First-principles data

Q: What does DFT (LDA) give for MoK$_2$OBr$_5$ [I4mm] (remark: doubtful: it includes the strain energy of another functional's geometry)?
A: The formation energy is -1.75 eV per atom.

Task: estimate the DFT (PBEsol) result for AlInAg$_2$SeS$_3$ [P1].
Answer: formation energy -0.57 eV per atom

Task: estimate the LAK result for Zr$_3$GeSn$_2$ [P3m1] (remark: doubtful: it includes the strain energy of another functional's geometry).
Answer: formation energy -0.02 eV per atom

Task: estimate the DFT (r2SCAN) result for GaScO$_3$ [R-3].
Answer: formation energy -2.93 eV per atom

Q: What does PET-OMAD-S (machine-learned potential) give for TaNb2AsBi2 [Imm2]?
A: The formation energy is 0.03 eV per atom.

Q: What does DFT (PBEsol) give for Ag10InSn [C2/m]?
A: The formation energy is -0.03 eV per atom.

Q: What does hybrid DFT (HSE06) give for Al$_2$Mo$_3$W$_3$ [R32]?
A: The formation energy is -0.15 eV per atom.

Task: estimate the DFT (LDA) result for Nb$_2$TiN [P4/nmm].
Answer: formation energy -0.99 eV per atom

Q: What does vdW-DF-cx give for CuAu$_2$Mg$_3$ [Cmmm]?
A: The formation energy is -0.44 eV per atom.

Task: estimate the hybrid DFT (HSE06) result for Pd3Cu2Ag [P-3m1].
Answer: formation energy -0.14 eV per atom

Q: What does DFT (r2SCAN) give for GaY$_2$C [R-3m]?
A: The formation energy is -0.51 eV per atom.

Q: What does TM give for Ni6HfAl [P-6m2]?
A: The formation energy is -0.41 eV per atom.